Calculated properties

Rb2KFeF6 in Fm-3m | r2SCAN+U | slope of Eg versus pressure: -16.7 meV/GPa | calculated hydrostatic deformation potential of the gap (dE_g/dlnV): 0.70 eV | calculated direct-gap volume deformation potential aV: -2.13 eV | volume dependence of the magnetic moment, ∂ln m/∂ln V: 0.00 | inverse volume compressibility: 42.0 GPa
luzonite-type In3GaAs4 in P-43m | r2SCAN+rVV10 | slope of Eg versus pressure: 94.2 meV/GPa | calculated hydrostatic deformation potential of the gap (dE_g/dlnV): -5.95 eV | calculated direct-gap volume deformation potential aV: -5.95 eV | inverse volume compressibility: 63.1 GPa
Sr3CaBi2O9 in P-1 | r2SCAN | slope of Eg versus pressure: 38.4 meV/GPa | calculated hydrostatic deformation potential of the gap (dE_g/dlnV): -4.25 eV | calculated direct-gap volume deformation potential aV: -4.37 eV | inverse volume compressibility: 111 GPa
C14H12CuN4O4 in P21/c | r2SCAN+rVV10 | slope of Eg versus pressure: -15.3 meV/GPa | calculated hydrostatic deformation potential of the gap (dE_g/dlnV): 0.24 eV | calculated direct-gap volume deformation potential aV: 1.25 eV | inverse volume compressibility: 15.7 GPa
Li5NBr2 in Immm | r2SCAN | slope of Eg versus pressure: 97.9 meV/GPa | calculated hydrostatic deformation potential of the gap (dE_g/dlnV): -2.71 eV | calculated direct-gap volume deformation potential aV: -3.28 eV | inverse volume compressibility: 27.6 GPa
AlVO3 in P-1 | r2SCAN+U | slope of Eg versus pressure: -5.5 meV/GPa | calculated hydrostatic deformation potential of the gap (dE_g/dlnV): 1.33 eV | calculated direct-gap volume deformation potential aV: 1.34 eV | volume dependence of the magnetic moment, ∂ln m/∂ln V: 0.27 | inverse volume compressibility: 240 GPa
K2CoCl4 in P21/c | r2SCAN+U+rVV10 | slope of Eg versus pressure: -38.4 meV/GPa | calculated hydrostatic deformation potential of the gap (dE_g/dlnV): 0.71 eV | calculated direct-gap volume deformation potential aV: 0.72 eV | volume dependence of the magnetic moment, ∂ln m/∂ln V: 0.01 | inverse volume compressibility: 18.5 GPa
C2H8Br3CdN in P21/c | r2SCAN+rVV10 | slope of Eg versus pressure: 33.8 meV/GPa | calculated hydrostatic deformation potential of the gap (dE_g/dlnV): -0.46 eV | calculated direct-gap volume deformation potential aV: -0.46 eV | inverse volume compressibility: 13.6 GPa